Silicon-site phosphorus adjacent to a nitrogen-site vacancy in beta-Si$_{3}$N$_{4}$ (at the N site with 3 Si neighbors (average distance 1.74 Å), spin moment 1 μB in the -1 charge state and 0 μB in the -2 charge state) was studied in HSE06 hybrid DFT (remark: one charge is never the lowest (negative U); the carrier changes its orbital on the way; such barriers missed their lab check, and real ones can be far lower), where its classical barrier to electron trapping by the defect in charge state -1, from configuration-coordinate curves equals 0.03 eV and its Marcus barrier for electron capture in charge state -1 equals 0.01 eV.
Within r2SCAN meta-GGA, molybdenum-site lithium in MoC (P$\bar{6}$m2) is found to have a Bader charge on Li of 0.85 e, a magnetic moment on the Li atom of 0 Bohr magnetons, a trace of the relaxation volume tensor of -0.8 Å3, a shortest lithium-carbon distance of 2.30 Å and a shortest lithium-molybdenum distance of 2.74 Å.
a germanium dangling bond with two Si back-bonds and one Ge back-bond near the SiO$_{2}$/Si$_{0.5}$Ge$_{0.5}$(001) interface, Si$_{0.5}$Ge$_{0.5}$ relaxed (0.5 Å into the Si0.5Ge0.5 from interface 2, total charge 0, reaction: Ge-H + HF → Ge-F + H2) was studied in r2SCAN + transition-state theory with a kT/h prefactor (remark: one path at one site in one model; the products have a lower arrangement; not checked against measurements), where its log10 of the ZPE-corrected reverse rate constant in s⁻¹ at 125 °C equals 0.4 and its log10 of the ZPE-corrected reverse rate constant in s⁻¹ at 400 °C equals 5.7.
Within r2SCAN molecular dynamics, the Sb PKA in Sb$_{2}$Te$_{3}$ (tetradymite-type (R-3m), 6-fold Te coordination of the PKA, 140 atoms, 0 K, r2SCAN+rVV10 lattice constants, PKA direction [-0.38 -0.62 1 0.15] in four-index hexagonal notation, 31° from the nearest PKA→neighbour bond vector, passing 1.5 Å from the Te atom 2.6 Å along its path, one run with E$_{PKA}$ = 7.57 eV) is found to have a recoil atom displacement after 866.24 fs of 2.64 Å and a recoil atom displacement after 1293.74 fs of 2.62 Å.
Within r2SCAN+rVV10, a 6-layer stack of MoS2 in AbA BcB CaC BcB AbA BcB stacking (sites lettered from the bottom, anions in capitals) (remark: not checked against measurements) is found to have a layer 5 character of the conduction-band minimum (bottom layer = 1) of 100 % and a layer 6 character of the conduction-band minimum (bottom layer = 1) of 0.00 %.
diffusion of the interstitial O in bulk tetragonal WSi2 was studied in RPBE (remark: the same calculation in r2SCAN missed its lab check), where its migration barrier E$_{m}$ equals 0.88 eV.
Within r2SCAN meta-GGA, fluorine trapped by the titanium vacancy in RuTi (Pm$\bar{3}$m) (remark: not checked against measurements) is found to have a log₁₀ c$_{v}$ for 50% F trapping at 100 °C (c$_{v}$ in vacancies per host atom) of -31.3, a log₁₀ c$_{v}$ for 50% F trapping at 400 °C (c$_{v}$ in vacancies per host atom) of -17.7 and a log₁₀ c$_{v}$ for 50% F trapping at 800 °C (c$_{v}$ in vacancies per host atom) of -11.4.
Within r2SCAN+rVV10, a surface Zn atom (bonded to 3 O, and to N of the adsorbate; 1.2 Å below the adsorbate-free surface's top heavy atom) beside the adsorbed product of the step O-H* + SnMe(NMe2)3 → O-SnMe(NMe2)2* + HNMe2 on hydroxylated wurtzite ZnO(0001), with 5.6 bridging OH per nm² (coverage 0.92 per nm²) (remark: the slab has an unscreened polarization field; the product may have lower forms) is found to have a shortest Zn-O bond distance of 1.98 Å, a longest Zn–O bond of 2.05 Å and a Zn–N bond length to the adsorbate of 2.04 Å.